Simulation summary

When rhombohedral GST-124 in R-3m is calculated with HSE06+D3, the computed lowest direct bandgap is 0.18 eV, the density is 6.78 g/cm³ and the energy above the convex hull of competing phases is 0 meV atom⁻¹. In experiments on GeSb2Te4 (R-3m), the density is 6.467 g/cm³ (stable, layered, calculated from lattice parameters).